DFT results

Pb2Si2CGe3 (Cm) / PET-OMAD-S (machine-learned potential) / shear modulus (VRH average) 28.98 GPa / Young's modulus (Voigt–Reuss–Hill average) 75.15 GPa / Γ-point frequency of the computational cell's topmost phonon branch 681.6 1/cm / VRH Poisson's ratio 0.296 / longitudinal wave velocity of the polycrystalline aggregate 3.950 km s⁻¹ / speed of sound (shear waves, polycrystal) 2.124 km s⁻¹
FrRb2Ag3As2 (R-3m) / PBEsol / shear modulus (VRH average) 11.70 GPa / Young's modulus (Voigt–Reuss–Hill average) 30.18 GPa / c11 38.75 GPa / c12 13.01 GPa / c13 17.78 GPa
LuWO4 (Cmmm) / PBEsol / shear modulus (VRH average) 74.70 GPa / Young's modulus (Voigt–Reuss–Hill average) 199.4 GPa / VRH Poisson's ratio 0.335 / longitudinal wave velocity of the polycrystalline aggregate 5.654 km s⁻¹ / speed of sound (shear waves, polycrystal) 2.818 km s⁻¹ / Debye temperature from elastic wave velocities 406.3 K
NaLuTe2 (P-3m1) / PET-OMat-S (machine-learned potential) / shear modulus (VRH average) 17.60 GPa / Young's modulus (Voigt–Reuss–Hill average) 44.23 GPa / c11 61.53 GPa / c12 19.92 GPa / c13 15.32 GPa / c33 50.59 GPa
YAlN2 (P3m1) / PET-OMAD-S (machine-learned potential) / shear modulus (VRH average) 27.01 GPa / Young's modulus (Voigt–Reuss–Hill average) 75.62 GPa / c11 177.8 GPa / c12 82.73 GPa / c13 103.6 GPa / c33 202.7 GPa
Mg2RhIn3 (R-3m) / PET-MAD-S 1.6 (machine-learned potential) / shear modulus (VRH average) 28.57 GPa / Young's modulus (Voigt–Reuss–Hill average) 76.60 GPa / c11 104.3 GPa / c12 61.21 GPa / c13 60.83 GPa / c33 159.1 GPa
AgBSnO4 (I-4) / MACE-MPA-0 (machine-learned potential) / shear modulus (VRH average) 19.24 GPa / Young's modulus (Voigt–Reuss–Hill average) 53.48 GPa / c11 124.9 GPa / c12 72.35 GPa / c13 69.75 GPa / c33 80.73 GPa
TiPtPd2 (P4/mmm) / PBEsol / shear modulus (VRH average) 113.7 GPa / Young's modulus (Voigt–Reuss–Hill average) 292.5 GPa / c11 338.8 GPa / c12 180.5 GPa / c13 168.6 GPa / c33 343.0 GPa
FrK2F3 (P-3m1) / SG4 / shear modulus (VRH average) 14.06 GPa / Young's modulus (Voigt–Reuss–Hill average) 35.77 GPa / c11 44.17 GPa / c12 16.44 GPa / c13 18.30 GPa
post-perovskite CaPtO3 / PBEsol / shear modulus (VRH average) 75.27 GPa / Young's modulus (Voigt–Reuss–Hill average) 196.2 GPa / VRH Poisson's ratio 0.303 / longitudinal wave velocity of the polycrystalline aggregate 5.667 km s⁻¹ / speed of sound (shear waves, polycrystal) 3.011 km s⁻¹ / Debye temperature from elastic wave velocities 446.1 K
CaBeZn2O4 (I-42m) / SevenNet-l3i5 (machine-learned potential) / shear modulus (VRH average) 34.18 GPa / Young's modulus (Voigt–Reuss–Hill average) 91.36 GPa / c11 244.2 GPa / c12 102.7 GPa / c13 110.6 GPa / c33 80.03 GPa
Al5PAsSb3 (R3m) / PET-OMat-S (machine-learned potential) / shear modulus (VRH average) 31.55 GPa / Young's modulus (Voigt–Reuss–Hill average) 79.63 GPa / c11 101.6 GPa / c12 34.78 GPa / c13 28.37 GPa / c33 115.9 GPa
silver bismuth tungstate (AgBiW2O8) (I-4) / PBEsol / shear modulus (VRH average) 22.28 GPa / Young's modulus (Voigt–Reuss–Hill average) 61.65 GPa / c11 136.6 GPa / c12 81.34 GPa / c13 62.03 GPa
Er2PdAg (P4/mmm) / PET-OMat-S (machine-learned potential) / shear modulus (VRH average) 28.08 GPa / Young's modulus (Voigt–Reuss–Hill average) 75.16 GPa / c11 102.7 GPa / c12 66.99 GPa / c13 60.76 GPa / c33 114.5 GPa
Ag3VS3Se (R3m) / PET-OMat-S (machine-learned potential) / shear modulus (VRH average) 13.69 GPa / Young's modulus (Voigt–Reuss–Hill average) 34.49 GPa / c11 36.94 GPa / c12 11.99 GPa / c13 18.94 GPa / c33 44.83 GPa
Y2HfN3 (P-3m1) / PET-OMat-S (machine-learned potential) / shear modulus (VRH average) 136.8 GPa / Young's modulus (Voigt–Reuss–Hill average) 329.5 GPa / c11 363.7 GPa / c12 93.34 GPa / c13 98.55 GPa / c33 364.4 GPa
Sr2ZnTeO6 (C2/m) / PBEsol / shear modulus (VRH average) 34.31 GPa / Young's modulus (Voigt–Reuss–Hill average) 94.92 GPa / VRH Poisson's ratio 0.383 / longitudinal wave velocity of the polycrystalline aggregate 5.422 km s⁻¹ / speed of sound (shear waves, polycrystal) 2.360 km s⁻¹ / Debye temperature from elastic wave velocities 341.8 K
Na2LaBiS4 (P2/m) / PBEsol / shear modulus (VRH average) 24.76 GPa / Young's modulus (Voigt–Reuss–Hill average) 62.14 GPa / Γ-point frequency of the computational cell's topmost phonon branch 258.6 1/cm / VRH Poisson's ratio 0.255 / longitudinal wave velocity of the polycrystalline aggregate 4.094 km s⁻¹ / speed of sound (shear waves, polycrystal) 2.348 km s⁻¹
AgCu2Sn (Ama2) / PET-MAD-S 1.6 (machine-learned potential) / shear modulus (VRH average) 29.81 GPa / Young's modulus (Voigt–Reuss–Hill average) 81.39 GPa / VRH Poisson's ratio 0.365 / longitudinal wave velocity of the polycrystalline aggregate 3.885 km s⁻¹ / speed of sound (shear waves, polycrystal) 1.791 km s⁻¹ / Debye temperature from elastic wave velocities 239.4 K
CsRbCa2Bi2 (P4mm) / PBEsol / shear modulus (VRH average) 8.95 GPa / Young's modulus (Voigt–Reuss–Hill average) 22.88 GPa / c11 35.13 GPa / c12 5.33 GPa / c13 11.81 GPa
SrCaAu2P2 (Imm2) / PBEsol / shear modulus (VRH average) 37.83 GPa / Young's modulus (Voigt–Reuss–Hill average) 96.97 GPa / Γ-point frequency of the computational cell's topmost phonon branch 324.0 1/cm / energy of mixing ΔE_mix (reference states: SrAuP and CaAuP, both in space group P63/mmc) 9.155 meV atom⁻¹ / VRH Poisson's ratio 0.281 / longitudinal wave velocity of the polycrystalline aggregate 4.059 km s⁻¹
MoCr7 (I4/mmm) / PET-OMat-S (machine-learned potential) / shear modulus (VRH average) 111.4 GPa / Young's modulus (Voigt–Reuss–Hill average) 283.6 GPa / c11 347.1 GPa / c12 166.7 GPa / c13 110.3 GPa / c33 407.9 GPa
LiYAuTl (F-43m) / PBEsol / shear modulus (VRH average) 38.91 GPa / Young's modulus (Voigt–Reuss–Hill average) 100.4 GPa / c11 107.8 GPa / c12 65.79 GPa / c44 58.72 GPa / VRH Poisson's ratio 0.290
Cd4Zn2S3Se3 (P3m1) / Stillinger-Weber (force field) / shear modulus (VRH average) 36.66 GPa / Young's modulus (Voigt–Reuss–Hill average) 92.57 GPa / c11 116.5 GPa / c12 42.16 GPa / c13 36.65 GPa / c33 120.9 GPa
Ni2AuCu (P4/mmm) / EAM (force field) / shear modulus (VRH average) 40.67 GPa / Young's modulus (Voigt–Reuss–Hill average) 110.1 GPa / c11 150.2 GPa / c12 108.1 GPa / c13 112.5 GPa / c33 158.4 GPa
Zr4TiHfN6 (P3m1) / SevenNet-0 (machine-learned potential) / shear modulus (VRH average) 104.4 GPa / Young's modulus (Voigt–Reuss–Hill average) 276.9 GPa / c11 400.9 GPa / c12 192.6 GPa / c13 212.4 GPa / c33 355.7 GPa
Ti3Ru4Ta (Pmmm) / MACE-MPA-0 (machine-learned potential) / shear modulus (VRH average) 82.66 GPa / Young's modulus (Voigt–Reuss–Hill average) 221.3 GPa / VRH Poisson's ratio 0.339 / longitudinal wave velocity of the polycrystalline aggregate 5.771 km s⁻¹ / speed of sound (shear waves, polycrystal) 2.849 km s⁻¹ / Debye temperature from elastic wave velocities 387.4 K
MgPb4Se5 (Immm) / PET-MAD-S 1.6 (machine-learned potential) / shear modulus (VRH average) 21.73 GPa / Young's modulus (Voigt–Reuss–Hill average) 56.86 GPa / Γ-point frequency of the computational cell's topmost phonon branch 218.2 1/cm / VRH Poisson's ratio 0.308 / longitudinal wave velocity of the polycrystalline aggregate 3.246 km s⁻¹ / speed of sound (shear waves, polycrystal) 1.709 km s⁻¹
Li3AgCl4 (R3m) / PET-OMat-S (machine-learned potential) / shear modulus (VRH average) 7.52 GPa / Young's modulus (Voigt–Reuss–Hill average) 20.47 GPa / c11 33.72 GPa / c12 18.44 GPa / c13 18.25 GPa / c33 44.92 GPa
MgTiZn2 (Fm-3m) / MACE-MPA-0 (machine-learned potential) / shear modulus (VRH average) 56.82 GPa / Young's modulus (Voigt–Reuss–Hill average) 136.8 GPa / c11 119.9 GPa / c12 55.49 GPa / c44 83.11 GPa / VRH Poisson's ratio 0.204
strontium pyrovanadate (Sr2V2O7) (C2/m) / PET-MAD-S 1.6+D3(BJ) (machine-learned potential) / shear modulus (VRH average) 23.07 GPa / Young's modulus (Voigt–Reuss–Hill average) 61.93 GPa / VRH Poisson's ratio 0.342 / longitudinal wave velocity of the polycrystalline aggregate 5.157 km s⁻¹ / speed of sound (shear waves, polycrystal) 2.525 km s⁻¹ / Debye temperature from elastic wave velocities 333.5 K
ScNb2B6 (P6/mmm) / PET-OMAD-S (machine-learned potential) / shear modulus (VRH average) 200.5 GPa / Young's modulus (Voigt–Reuss–Hill average) 468.1 GPa / c11 540.2 GPa / c12 63.05 GPa / c13 147.8 GPa / c33 335.5 GPa